Computed values

When a P_i center in AlTi (space group P4/mmm, tetragonal) (ground-state configuration, P adjacent to 4 Ti and 2 Al) is calculated with r²SCAN (remark: run without spin, though r2SCAN would give the crystal moments), the minimum P-Ti distance is 2.26 Å, the minimum P-Al distance is 2.28 Å and the distance between the P atom and the closest Ti site of the perfect lattice is 1.99 Å.